{"compound": "H at the Σ7 (21-30)[0001] symmetric tilt grain boundary in hcp Ru", "system": "boundary loaded with 1.64 solute atoms per nm²", "method": "DFT-r2SCAN", "remark": "this method missed its lab check", "segregation energy from its most stable site in bulk Ru (negative if bound) (most stable site) [eV]": -0.31}